Simulation summary

unsaturated bond on a Ga atom bonded to three N atoms, close to the interface of SiO2 on the polar faces of Al0.25Ga0.75N, 0.6 Å into the Al0.25Ga0.75N from interface 1, the metal face, (0001), of Al0.25Ga0.75N against SiO2, total charge 0, reaction: Ga• + HCl → Ga-Cl + H by RPBE (remark: one path at one site in one model; the released atom ends up bonded, not free; an end point may not be fully relaxed; may include a change elsewhere in the stack; not checked against measurements) => formation energy of the final state from the neutral dangling bond and gas-phase HCl 0.94 eV, reaction energy from isolated reactants to isolated products 1.55 eV